DFT results

At the B3LYP-D4/C-PCM with 12 explicit outer waters level, aqueous [Si(C9H6NO)(OH)3] (trigonal bipyramidal, singlet, ligand bound by 1 phenolic O and 1 ring N; ligand, in any protonation state: 8-hydroxyquinolinate) shows a mean bond length from Si to the ligand's phenolic O of 1.728 Å, a mean bond length from Si to the ligand's ring N of 2.025 Å, a mean bond length from Si to hydroxide of 1.678 Å, a number of hydrogen bonds donated to the outer waters of 3 and a number of hydrogen bonds accepted from the outer waters of 4. According to B3LYP-D4/C-PCM with 12 explicit outer waters, aqueous [Si(C6H5O3)(OH)3] (tetrahedral, singlet, ligand bound by 1 phenolic O; ligand, in any protonation state: maltolate) has a mean bond length from Si to the ligand's phenolic O of 1.656 Å, a mean bond length from Si to hydroxide of 1.629 Å, a number of hydrogen bonds donated to the outer waters of 3 and a number of hydrogen bonds accepted from the outer waters of 5.